{"formula": "tetragonal AgBS2(110) surface", "sg": "I-42d", "case": "terminated by S over AgB, from the bulk band edges", "xc": "r²SCAN", "E_vac − E_CBM [eV]": 3.34}